{"formula": "β-gallium oxide", "sg": "C2/m, no. 12", "case": "Li_Ga-Zn_Ga pair, charge 0, spin 1/2, on the Ga site with 4 O at a mean 1.84 Å and the Ga site with 4 O at a mean 1.84 Å, about C1 symmetry, nucleus: Ga with 6 O at 1.94 to 2.09 Å, 1.98 Å from the atom with the most spin", "xc": "HSE06", "remark": "the isotropic part lacks core polarization", "Fermi contact term for ⁶⁹Ga [MHz]": -54.6, "dipolar hyperfine coupling T(⁶⁹Ga) (A∥ = A_iso + 2T) [MHz]": 0.45}
{"formula": "wurtzite gallium nitride", "sg": "P6₃mc", "case": "Tc-for-Ga substitution, charge +2, spin 1, about C3v symmetry, nucleus: Ga with 4 N at 1.94 to 1.96 Å, 5.53 Å from the atom with the most spin, mean of 3 alike", "xc": "DD-PBE0 on HSE06 geometries", "remark": "the isotropic part lacks core polarization", "Fermi contact term for ⁶⁹Ga [MHz]": 1.07, "dipolar hyperfine coupling T(⁶⁹Ga) (A∥ = A_iso + 2T) [MHz]": 0.15}